Simulation summary

Nb3AlCN3 (Pmm2)
functional: LAK
density of states within about 0.4 eV of the Fermi energy: 0.318 states/eV per atom

tetragonal ordered In0.75Al0.25P (P-42m), Cd atom occupying an Al lattice site, under -2.4% of biaxial strain in the (001) plane, 1 in 4
functional: PBEsol
remark: doubtful
ΔE_sub: 1.67 eV

trigonal ordered Cd0.5Hg0.5S0.5Te0.5(11-20) (P3m1), 8.9 Å film
functional: PBE
surface energy σ: 0.08 J/m^2

In3GaSbP3 (R3m)
functional: PBEsol
formation enthalpy: -0.16 eV/atom

orthorhombic CaZrO3(100), 5.8 Å film
functional: PBE
surface energy σ: 1.05 J/m^2

GaAl3N4 (Pm), neutral N vacancy (site 1 of 4), 32-atom cell, from the pure elements
functional: PET-OMat-S (machine-learned potential)
defect formation energy: 4.13 eV

monoclinic Ge2Sb2Te5(010) (Cm), 6.0 Å film
functional: PBEsol
electron affinity (EA): 3.94 eV

Zn, thin film exposing the (10-10) face, about 11 Å thick, with Mg for the outermost Zn
functional: PW91+SOC
density of states within about 0.2 eV of the Fermi energy: 0.319 states/eV per atom

rhombohedral ZnSiO3 (R32), Al atom occupying a Si lattice site, 1 in 8
functional: PBEsol+D3(BJ)
remark: doubtful
net magnetic moment of the simulation cell (spin only): 0.005 μ_B
highest spin magnetic moment among all atomic sites: 0.001 μ_B

triclinic Ti2NbAl9 (P-1), neutral Al vacancy (site 4 of 4), 24-atom cell
functional: vdW-DF2
density of states within about 0.4 eV of the Fermi energy: 0.536 states/eV per atom

IrCuAl4 (I422)
functional: PBEsol
average volume per atom: 15.0 A^3/atom

cubic BaF2, neutral F vacancy, 24-atom cell, F-rich
functional: SevenNet-0 (machine-learned potential)
defect formation energy: 5.22 eV

AgCu2 (P-3m1), (10-10) surface, 7.0 Å film
functional: LDA
workfunction: 4.89 eV

SnSb2S2Te2, neutral S-on-Te antisite (next to 3 Sb) in a sheet, under -0.5% of biaxial strain in its plane, 28-atom cell, from the pure elements
functional: MACE-MPA-0+D3(BJ) (machine-learned potential)
defect formation energy: -0.33 eV

orthorhombic LiTaO3(010) (Cmcm), 15.0 Å film
functional: PBEsol
workfunction: 5.36 eV

Pd2GeSi (Pmn21), (100) surface, 6.9 Å film
functional: WC
workfunction: 4.56 eV